Computed values

GaV6As [F4132] was studied in anisotropic Eliashberg theory in r²SCAN, where its anisotropic Eliashberg Tc (r2SCAN) equals 22.1 K.
Within anisotropic Eliashberg theory in r²SCAN, Nb4C3O2 [Cm] is found to have an anisotropic Eliashberg Tc (r2SCAN) of 7.2 K.
Within anisotropic Eliashberg theory in r²SCAN, VMo4GeB2 [I4/mcm] is found to have an anisotropic Eliashberg Tc (r2SCAN) of 2.6 K.
Within anisotropic Eliashberg theory in r²SCAN, Be2Ti4C5 [P-3m1] is found to have an anisotropic Eliashberg Tc (r2SCAN) of 0.0 K.